Computed values

At the GGA-PBEsol level, the (10-10) surface of In5Sn (R32) (4.9 Å film) shows a mean nearest-neighbour (NN) spacing of 3.045 Å, a film thickness (nucleus to nucleus) of 4.237 Å and a minimum atomic pair distance r$_{min}$ of 2.989 Å.
At the HSE level, tetragonal Li$_2$BaGeO$_4$(100) (#121) (film thickness 5.4 Å) shows a mean nearest-neighbour (NN) spacing of 1.896 Å, a film thickness (nucleus to nucleus) of 4.370 Å and a minimum atomic pair distance r$_{min}$ of 1.740 Å.
At the GGA-PBEsol level, the (110) surface of CoPd2Al3 (P4/mmm) (8.2 Å film) shows a mean nearest-neighbour (NN) spacing of 2.495 Å, a film thickness (nucleus to nucleus) of 6.297 Å and a minimum atomic pair distance r$_{min}$ of 2.358 Å.
According to r²SCAN, orthorhombic SrMgSn(001) (#62) (film thickness 8.7 Å) has a mean nearest-neighbour (NN) spacing of 3.024 Å, a film thickness (nucleus to nucleus) of 7.714 Å and a minimum atomic pair distance r$_{min}$ of 2.833 Å.
According to GGA-PBEsol, a (010) film of Mg2NiGa3 (about 8 Å thick (on the ordered crystal's own axes), with Cd for the outermost Mg) has a mean nearest-neighbour (NN) spacing of 2.572 Å, a thickness between the outermost atoms of 7.354 Å and a distance from a substituted site to the nearest host atom in the film of 3.045 Å.
At the r²SCAN level, tetragonal Ag$_7$Cu$_3$(110) (#99) (film thickness 4.0 Å) shows a mean nearest-neighbour (NN) spacing of 2.601 Å, a film thickness (nucleus to nucleus) of 3.297 Å and a minimum atomic pair distance r$_{min}$ of 2.319 Å.
At the HSE level, Cs2ThI6(0001) (P-3m1, trigonal) (20.5 Å film) shows a mean nearest-neighbour (NN) spacing of 3.292 Å, a film thickness (nucleus to nucleus) of 17.74 Å and a minimum atomic pair distance r$_{min}$ of 3.051 Å.
At the GGA-PBEsol level, monoclinic ZrVSe$_4$(001) (#4) (film thickness 13.1 Å) shows a mean nearest-neighbour (NN) spacing of 2.511 Å, a film thickness (nucleus to nucleus) of 12.50 Å and a minimum atomic pair distance r$_{min}$ of 2.411 Å.
At the r²SCAN level, the (010) surface of Ca3Zn4 (Immm) (8.8 Å film) shows a mean nearest-neighbour (NN) spacing of 2.772 Å, a film thickness (nucleus to nucleus) of 6.726 Å and a minimum atomic pair distance r$_{min}$ of 2.501 Å.
According to HSE, rhombohedral MgHfO$_3$(10$\bar{1}$1) (#148) (film thickness 4.4 Å) has a mean nearest-neighbour (NN) spacing of 1.968 Å, a film thickness (nucleus to nucleus) of 2.926 Å and a minimum atomic pair distance r$_{min}$ of 1.930 Å.
According to HSE, rhombohedral RbRuF$_6$(11$\bar{2}$0) (#166) (film thickness 7.8 Å) has a mean nearest-neighbour (NN) spacing of 1.992 Å, a film thickness (nucleus to nucleus) of 6.679 Å and a minimum atomic pair distance r$_{min}$ of 1.837 Å.
According to HSE, trigonal BaCo$_2$F$_6$(11$\bar{2}$0) (#162) (film thickness 5.3 Å) has a mean nearest-neighbour (NN) spacing of 2.021 Å, a film thickness (nucleus to nucleus) of 4.337 Å and a minimum atomic pair distance r$_{min}$ of 1.889 Å.